{"formula": "aqueous [Au(C2H8N2)(OH)(H2O)]²⁺", "case": "square planar, singlet, ligand bound by 2 amine N; ligand, in any protonation state: ethylenediamine", "xc": "ωB97M-V/SMD//B3LYP-D4 with 12 explicit outer waters", "net IAO charge on the outer-sphere waters [e]": 0.40}
{"formula": "AlN(10-10), with one NH2 on each top Al and one H on each top N", "case": "band of the scissor of NH2 bonded to Hf (2 modes per cell) at the reacting site after the step N-H* + N-Hf(NH2)3* → (N)2Hf(NH2)2* + NH3 (earlier: HfCl4 binds at N-H and loses Cl as HCl, then NH3 replaces the grafted group's Cl with NH2, releasing HCl (three times)), 0.9 nm² cell", "xc": "rev-vdW-DF2", "remark": "the product may have lower forms", "ω_harm (intensity-weighted mean) [cm-1]": 1486}
{"formula": "GaAs", "case": "complex of zinc substituting for gallium and a gallium vacancy defect, spin-polarized, total moment 2 μB at charge state 0 and 1 μB at charge state -1", "xc": "r²SCAN", "remark": "the same atoms are lower as another defect; it has rearranged away from the named sites; the spin is unsure; one vibration describes it poorly; such values missed their lab check", "effective vibrational energy ħΩ of the charge 0 state along the 0/-1 configuration coordinate [meV]": 12, "Huang–Rhys factor on the q = -1 potential energy surface, starting from the q = 0 structure": 45, "effective vibrational energy ħΩ of the charge -1 state along the 0/-1 configuration coordinate [meV]": 14, "luminescence band width at 0 K for capture of an electron by the defect with charge 0 [eV]": 0.07}
{"formula": "gaseous Ti(C16H29Si)(C7H7) (C16H29Si has SMILES Cc1c(C(C)C)c(C(C)C)c(C)[c-]1[Si](C)(C)C, C7H7 has SMILES C1=CC=C[CH-]C=C1)", "case": "from the crystal with space group Cmce, 4 formula units per primitive cell, hypothetical packing copied from the Zr analogue", "xc": "r2SCAN on geometries relaxed in each spin", "energy of S = 1 above S = 0 [kJ/mol]": 98}
{"formula": "FE Hf0.5Zr0.5O2(001) (Pca2_1) between Si-terminated CoSi2(001) plates with no voltage across them", "case": "8 cation planes thick, ordered alloy, fluorite-type CoSi2 strained to fit the film, abrupt single-domain model, polarization counted from cubic fluorite, with 1/2 O removed for each outermost cation at its top interface, polarized away from the top interface", "xc": "TASK on r2SCAN+rVV10 geometries", "remark": "not checked against measurements; the electrode is strained by up to 5.1%", "change in conduction band offset at the top electrode relative to the stoichiometric interface [eV]": 0.26}
{"formula": "amorphous Ga2O3", "case": "O atom (bonded to 3 Ga at 1.86 to 1.95 Å), quenched structure 7, no defects", "xc": "r2SCAN with semicore states", "remark": "such values missed their lab check; a learned potential made the glass", "oxygen-17 quadrupolar coupling C_Q [MHz]": 5.08}
{"formula": "HCOOH* → CHOH* + O* on EtCp-precovered Ru(10-15) (1.8 EtCp/nm²)", "case": "1.69 nm² of surface per periodic cell", "xc": "harmonic transition-state theory on r2SCAN+rVV10//rev-vdW-DF2", "remark": "the same calculation in rev-vdW-DF2 missed its lab check on clean surfaces' barriers; an adsorbed state may be short-lived", "base-10 logarithm of the forward reaction rate constant in s⁻¹ at 200 °C": 3.3, "base-10 logarithm of the forward reaction rate constant in s⁻¹ at 300 °C": 5.0, "base-10 logarithm of the forward reaction rate constant in s⁻¹ at 400 °C": 6.2}
{"formula": "transition state of the gas-phase abstraction ScCp2Cl + CH3 → ScCp2 + CH3Cl", "case": "on the S = 1/2 spin surface", "xc": "ωB97X-D3(BJ)", "absolute value of the imaginary frequency [cm-1]": 691, "scandium–carbon interatomic distance for the additional bond joining the reactants [angstrom]": 3.82, "Mayer bond order for the additional inter-reactant Sc-C bond": 0.17, "Hirshfeld charge of the first reactant fragment [e]": -0.03, "net spin population on the first reactant fragment": 0.63}